{"formula": "wurtzite gallium nitride", "sg": "P63mc", "case": "Mn–O defect pair (Mn_Ga–O_N), charge +1, spin 2, about Cs symmetry, nucleus: Ga with 4 N at 1.94 to 1.98 Å, 3.24 Å from the atom with the most spin", "xc": "DD-PBE0 on HSE06 geometries", "remark": "the isotropic part lacks core polarization", "isotropic hf interaction constant a of ⁶⁹Ga [MHz]": 15.6, "⁶⁹Ga anisotropic hyperfine parameter b (A∥ = a + 2b) [MHz]": 0.94}